Calculated properties

We ran r²SCAN on a Si dangling bond (backed by three N) with Sb in place of the Si near the interface of SiO2 on Si3N4 (6.8 Å into the amorphous Si3N4 from interface 1) (remark: one site in one model; a metastable level in HSE06; the same calculation in HSE06 missed its lab check) and found that its (0/-1) charge transition level above the a-Si3N4 VBM is 2.32 eV.